Calculated properties

Crystal, Space group, Case, Theory, Remark, Result
Mn2Ge, #194, "+1% biaxial strain in (0001), no Poisson relaxation", rev-vdW-DF2, -, "density of states within about 0.2 eV of the Fermi level 0.956 states/eV per atom; spin polarisation near the Fermi level -17.44 %; largest spin moment on one atom 2.329 μB; energy relative to the unstrained cell 2.925 meV/atom; mean in-plane stress, positive in tension 4.056 GPa"
Al4N3As, Pmm2, -, rMS-RPBEl, -, density of states within about 0.2 eV of the Fermi level 0.096 states/eV per atom
Pt5Cu, #65, -, SCAN+rVV10, -, density of states within about 0.2 eV of the Fermi level 0.855 states/eV per atom
Sc3Zr, Pmm2, -, HISS+SOC, -, density of states within about 0.2 eV of the Fermi level 1.203 states/eV per atom; mean Fermi velocity 2.618 10⁵ m/s
Hf2RhAu3, #99, -0.5% strain applied along the [110] axis, DFT (r2SCAN), -, "density of states within about 0.2 eV of the Fermi level 0.416 states/eV per atom; energy relative to the unstrained cell 0.382 meV/atom; uniaxial stress, positive in tension -1.288 GPa"
HfZrSi, P4/nmm, -, hybrid DFT (HSE06), -, density of states within about 0.2 eV of the Fermi level 0.509 states/eV per atom; shear modulus (Hill average) 63.51 GPa; Young's modulus (Hill average) 163.4 GPa; elastic constant C11 163.1 GPa; elastic constant C12 107.2 GPa; elastic constant C13 81.23 GPa
FePt2, #71, -, HLE17, -, density of states within about 0.2 eV of the Fermi level 0.592 states/eV per atom; mean Fermi velocity 5.004 10⁵ m/s; spin polarisation near the Fermi level -53.83 %; largest spin moment on one atom 3.268 μB
MoPt3, #59, -, DFT (r2SCAN), -, density of states within about 0.2 eV of the Fermi level 0.657 states/eV per atom
Na5Sn2, R-3m, -, DFT (r2SCAN), -, density of states within about 0.2 eV of the Fermi level 0.256 states/eV per atom
MnPd5, #189, strained +2.25% in shear between [1-100] and [11-20], DFT (r2SCAN), not the ground state, density of states within about 0.2 eV of the Fermi level 0.873 states/eV per atom; spin polarisation near the Fermi level -36.01 %; largest spin moment on one atom 4.241 μB
ScZn2Sb, #139, using the ScAu2Sb cell parameters, rev-vdW-DF2, -, density of states within about 0.2 eV of the Fermi level 0.708 states/eV per atom; mean Fermi velocity 5.313 10⁵ m/s
Ta2NbSi, #40, (010) plane strained biaxially by +1%, hybrid DFT (HSE06), -, "density of states within about 0.2 eV of the Fermi level 0.755 states/eV per atom; energy relative to the unstrained cell 2.781 meV/atom; mean in-plane stress, positive in tension 2.908 GPa"
CrAl, #221, -, DFT (LDA), not the ground state, density of states within about 0.2 eV of the Fermi level 0.501 states/eV per atom; mean Fermi velocity 3.882 10⁵ m/s; spin polarisation near the Fermi level -29.16 %; largest spin moment on one atom 2.675 μB
CdPbSn2Te4, P2/m, on the lattice of MgPbSn2Te4, r2SCAN-L, -, density of states within about 0.2 eV of the Fermi level 0.106 states/eV per atom
Ba2MnZn2As2O2, #139, (001) plane strained biaxially by +1%, DFT (r2SCAN), -, "density of states within about 0.2 eV of the Fermi level 0.051 states/eV per atom; spin polarisation near the Fermi level 46.52 %; largest spin moment on one atom 4.203 μB; energy relative to the unstrained cell 1.971 meV/atom; mean in-plane stress, positive in tension 1.611 GPa"
CaBi, #194, (0001) plane strained biaxially by -1.6%, r2SCAN+SOC, -, "density of states within about 0.2 eV of the Fermi level 0.332 states/eV per atom; mean Fermi velocity 7.499 10⁵ m/s; mean in-plane stress, positive in tension -1.337 GPa"
BiPTe, C2/m, at 1 GPa, HSE06+D3(BJ), doubtful, density of states within about 0.2 eV of the Fermi level 0.359 states/eV per atom
TiReSSe3, #156, -, r2SCAN+rVV10+SOC, -, "density of states within about 0.2 eV of the Fermi level 0.474 states/eV per atom; largest spin moment on one atom 0.867 μB; largest orbital moment on one atom, in size 0.228 μB"
ScTi5, #189, using the ScZr5 cell parameters, DFT (r2SCAN), -, density of states within about 0.2 eV of the Fermi level 1.469 states/eV per atom
PtSe2, Pnnm, -, SCAN, -, density of states within about 0.2 eV of the Fermi level 0.464 states/eV per atom
B19 WIr, Pmma, +1.5% biaxial strain in the (100) plane, hybrid DFT (HSE06), -, "density of states within about 0.2 eV of the Fermi level 0.501 states/eV per atom; mean Fermi velocity 6.180 10⁵ m/s; energy relative to the unstrained cell 14.20 meV/atom; mean in-plane stress, positive in tension 9.611 GPa"
Gd3CoSn, #221, -, mBEEF, -, density of states within about 0.2 eV of the Fermi level 0.659 states/eV per atom; spin polarisation near the Fermi level 53.07 %; largest spin moment on one atom 7.064 μB
CrW2, #12, using the VW2 cell parameters, DFT-PBEsol, -, density of states within about 0.2 eV of the Fermi level 0.600 states/eV per atom
Mo5Pt, #65, using the V5Pt cell parameters, DFT (r2SCAN), -, density of states within about 0.2 eV of the Fermi level 0.913 states/eV per atom
Ti2Zr4N3, Cm, on the lattice of Ti2Nb4N3, DFT-PBEsol, -, density of states within about 0.2 eV of the Fermi level 0.794 states/eV per atom
Ta4CoSi, I422, +1.6% uniaxial strain along [110], DFT (LDA), -, "density of states within about 0.2 eV of the Fermi level 0.901 states/eV per atom; energy relative to the unstrained cell 3.625 meV/atom; uniaxial stress, positive in tension 4.764 GPa"
Ti2AlN, P63/mmc, -1% uniaxial strain along [1-100], hybrid DFT (HSE06), -, "density of states within about 0.2 eV of the Fermi level 0.350 states/eV per atom; energy relative to the unstrained cell 1.355 meV/atom; uniaxial stress, positive in tension -3.351 GPa"
AlB3N3As, Cm, -, DFT (r2SCAN), -, density of states within about 0.2 eV of the Fermi level 0.059 states/eV per atom
Hf3Te, Pm-3m, -, hybrid DFT (HSE06), -, density of states within about 0.2 eV of the Fermi level 0.737 states/eV per atom; mean Fermi velocity 4.104 10⁵ m/s
Nb2Mo4IrAl, Pm, -, TPSS, -, density of states within about 0.2 eV of the Fermi level 1.146 states/eV per atom
Nb4AuGaC2, #187, -, DFT-PBEsol, -, density of states within about 0.2 eV of the Fermi level 0.370 states/eV per atom; shear modulus (Hill average) 104.7 GPa; Young's modulus (Hill average) 268.2 GPa; elastic constant C11 341.1 GPa; elastic constant C12 122.2 GPa; elastic constant C13 148.3 GPa
ScNi4Cu, #216, -, DFT (LDA), -, density of states within about 0.2 eV of the Fermi level 1.001 states/eV per atom